Simulation summary

## InGaZnO₄ (amorphous), O atom (neighbours Ga at 1.90 Å (which has 4 O), Ga at 1.90 Å (4 O), Zn at 2.09 Å (4 O), Zn at 2.20 Å (5 O); 2.72 Å from the defect) at an O vacancy (charge +2; the missing O was bonded to 1 Ga and 3 Zn; nearest metals Zn at 2.1 Å, Zn at 2.6 Å, Zn at 2.7 Å, Ga at 2.9 Å and In at 3.5 Å), 1 eV line broadening, absolute energy scale set by the measured peak of ZnO
r2SCAN with a full core hole results
remark: such values missed their lab check; a learned potential made the glass
photon energy at which the O K-edge absorption cross section first reaches 0.25 Mb: 531.82 eV
absorption-weighted mean photon energy ⟨E⟩ at the O K edge from 528 to 548 eV: 538.92 eV
X-ray absorption peak energy E_p (O K edge, 1st of 3 peaks): 535.3 eV
O K-edge NEXAFS peak energy (2nd peak out of 3): 538.4 eV
oxygen K-edge NEXAFS peak position (3rd peak out of 3): 543.1 eV